DFT results

Compound & Space group & Theory & Result \\
\hline
Cs2Ce2PaSe6 & C2/m, #12 & r2SCAN+rVV10 shifted to the HSE06 gap & refractive index n for 589 nm light polarised normal to (001) 2.15; refractive index nb at 589 nm 2.44; n (E ∥ a, λ = 589 nm) 2.46 \\
Pd6Pt2Sb & Immm, #71 & DFT (r2SCAN) & DOS at the Fermi level (SOC included) 0.90 per eV per atom \\
CuMnScSe3 & P2_1/m, #11 & DFT (r2SCAN) & centroid of the occupied Se 4p PDOS (E_VBM = 0) -3.39 eV \\
KScSe2 & R-3m, #166 & r2SCAN+rVV10 & me* (DOS) 1.9 m_e; effective density of states at the conduction band edge at 300 K 6.8e+19 per cm³; energy separation between the two lowest conduction bands 1.32 eV; effective mass of a hole (m*h) 0.59 m_e; hole density-of-states effective mass 1.2 m_e; effective valence band density of states (300 K) 3.5e+19 per cm³ \\
Rb2LiIrF6 & Fm-3m, #225 & DFT (r2SCAN) & Vzz(Rb) 0.00 ×10²¹ V/m²; Vzz(Li) 0.00 ×10²¹ V/m²; Vzz(Ir) 0.00 ×10²¹ V/m²; Vzz(F) 16.0 ×10²¹ V/m²; quadrupole asymmetry parameter for fluorine 0.00 \\
ScAg4 & I4/mmm, #139 & DFT (r2SCAN) & plasma frequency ωp 4.81 eV; RMS Fermi velocity 7.37 ×10⁵ m/s; figure of merit ρ0λ 16.0 ×10⁻¹⁶ Ω m²; smallest intraband plasma frequency 4.68 eV; highest plasma frequency ωp in any direction 4.87 eV; ρλ along the most favorable axis 15.9 ×10⁻¹⁶ Ω m² \\
Rb4Ce3NpS8 & R-3m, #166 & r2SCAN+rVV10 & Ce magnetic moment 1.01 Bohr magnetons; Np magnetic moment 3.64 Bohr magnetons \\
CrRuIr2 & P4/mmm, #123 & DFT (r2SCAN) & unscreened Drude plasma frequency ħω_p 7.08 eV; smallest principal value of unscreened ħω_p 6.99 eV; opaque-surface solar absorptance α_sol 31 %; visible transmittance T_vis at a film thickness of 10 nm 8 %; hyperbolic bandwidth 0.00 eV; average interband ε₂ between 800 and 2500 nm 48 \\
Y4Rh2Au & R-3m, #166 & DFT (r2SCAN) & computed electronic band gap 0.00 eV \\
TlAs4O6I & P6/mmm, #191 & r2SCAN+rVV10 & me* (DOS) 0.75 m_e; effective density of states at the conduction band edge at 300 K 1.6e+19 per cm³; energy separation between the two lowest conduction bands 0.00 eV; effective mass of a hole (m*h) 0.91 m_e; hole density-of-states effective mass 2.2 m_e; effective valence band density of states (300 K) 7.9e+19 per cm³ \\
AmO2(H2AsO4)2·H2O & C2/c & r2SCAN+rVV10 & absolute difference between majority- and minority-spin VBM energies 0.14 eV; E_CBM(opposite spin) − E_CBM 0.80 eV \\
Y5ScIn3 & P-62m, #189 & DFT (r2SCAN) & Sc magnetic moment 0.54 Bohr magnetons \\